Formula & System & Theory & Remark & Result \\
\hline
(101)-oriented α-cristobalite SiO2 with surface Si–H species at an areal density of 4.9 nm⁻² & reaction Si-H* + aniline → Si-NHPh* + H2, A = 1.63 nm² per cell & optB88-vdW//r²SCAN+rVV10 & r2SCAN+rVV10 missed its lab check on barriers & Ea from the adsorbed state 1.95 eV; transition-state energy relative to the separated reactants 1.37 eV \\
amorphous HfO2 with 6.7 F/nm² & ligand transfer F* + SnCl4 → Cl* + SnFCl3, which hands Cl to a top Hf atom (originally bonded to 5 F and 1 O), surface area of 1.19 nm² per cell & ωB97M-V//r²SCAN+rVV10 & r2SCAN+rVV10 missed its lab check on barriers; a higher saddle may lie on the way; a lower path may exist; one patch of a glass that a learned potential made; the barrier may be largely the molecule's release from another site; the surface is metastable, as it has a lower form & intrinsic activation energy (relative to the adsorbed reactant) 0.74 eV; transition-state energy relative to the separated reactants -0.44 eV; Ea,rev (from the adsorbed products) 0.21 eV; maximum energy climb along the path through desorption, from any state to a later one 1.75 eV \\
Si(111), with one H on each top Si atom & etch step (*Si)GeHCl2 + H2O(g) → *SiH + GeHCl2(OH)(g) (H2O breaking the last Ge-Si back bond), 1.15 nm² cell & RPBE//r²SCAN+rVV10 & r2SCAN+rVV10 missed its lab check on barriers & energy barrier from the adsorbed reactants to the transition state 1.91 eV; transition-state energy relative to the separated reactants 1.92 eV; reverse barrier height measured from the adsorbed product state 1.86 eV \\
Si(001)-(2×1):H & reaction H* + H* → H2(g) (recombinative desorption) at the two atoms of one dimer (Si-H and Ge-H), A = 2.36 nm² per surface cell & RPBE//r²SCAN+rVV10 & r2SCAN+rVV10 missed its lab check on barriers; a higher saddle may lie on the way; other bonds change too; the surface rearranged as it relaxed & barrier height 2.09 eV; activation energy of the reverse reaction starting from the adsorbed products 0.68 eV \\
non-crystalline Si3N4 with 4.3 surface NH2 and 4.3 surface NH per square nanometer & reaction N-H* + SiH3Cl → N-SiH2Cl* + H2, A = 1.16 nm² per cell & r²SCAN+rVV10 & this method missed its lab check on barriers; its edge-sharing tetrahedra may be unusually reactive; one patch of a glass that a learned potential made; other bonds change too; the slab has a lower form & Ea from the adsorbed state 1.54 eV; transition-state energy relative to the separated reactants 0.69 eV \\